| formula | system | functional | remark | bond length d(O-Zn) [Å] | O–Si(ads) bond length [Å] |
|---|---|---|---|---|---|
| hydroxylated w-ZnO(0001) with a bridging OH coverage of 5.6 nm⁻² | surface O atom (bonded to Zn, and to Si of the adsorbate; 0.1 Å above the adsorbate-free surface's top heavy atom) beside the adsorbed product of the step O-H* + SiH(NMe2)3 → O-SiH(NMe2)2* + HNMe2, surface coverage 0.92 nm⁻² | r2SCAN+rVV10 | the slab has an unscreened polarization field; the product may have lower forms | 2.05 | 1.60 |